{"formula": "CoPtPdNi", "sg": "Pmmm", "xc": "PBEsol", "remark": "doubtful: it includes the strain energy of another functional's geometry", "formation energy from the elements [eV atom⁻¹]": 0.0}
{"formula": "AgNiPCl", "sg": "R3m", "xc": "PBE", "remark": "doubtful: it includes the strain energy of another functional's geometry", "formation energy from the elements [eV atom⁻¹]": -0.2}
{"formula": "YScPb", "sg": "I4/mmm", "xc": "r²SCAN", "formation energy from the elements [eV atom⁻¹]": -0.7}
{"formula": "Ga5BAs6", "sg": "P3m1", "xc": "PBEsol", "formation energy from the elements [eV atom⁻¹]": -0.1}
{"formula": "HfTaC2", "sg": "R-3m", "xc": "TPSS", "remark": "doubtful: it includes the strain energy of another functional's geometry", "formation energy from the elements [eV atom⁻¹]": -1.0}
{"formula": "Ca2TiTaO6", "sg": "P4/mmm", "xc": "SevenNet-0 (machine-learned potential)", "formation energy from the elements [eV atom⁻¹]": -3.0}
{"formula": "PbGeO4", "sg": "Pmn2_1", "xc": "WC", "remark": "doubtful: it includes the strain energy of another functional's geometry", "formation energy from the elements [eV atom⁻¹]": -1.2}
{"formula": "PrPdInO4", "sg": "I4mm", "xc": "MACE-MPA-0 (machine-learned potential)", "formation energy from the elements [eV atom⁻¹]": -1.8}
{"formula": "MnP", "sg": "Pnma", "measured": "formation enthalpy = -27 kcal/mol, or -0.585 eV/atom (298 K)", "xc": "PBEsol", "formation energy from the elements [eV atom⁻¹]": -0.7}
{"formula": "InAl2Sb2As", "sg": "Imm2", "xc": "PET-OMAD-S (machine-learned potential)", "formation energy from the elements [eV atom⁻¹]": -0.2}
{"formula": "Au4InAgSn6", "sg": "P3m1", "xc": "PET-OMat-S (machine-learned potential)", "formation energy from the elements [eV atom⁻¹]": -0.1}
{"formula": "magnesium germanium arsenide", "sg": "P3m1", "xc": "r²SCAN", "formation energy from the elements [eV atom⁻¹]": -0.2}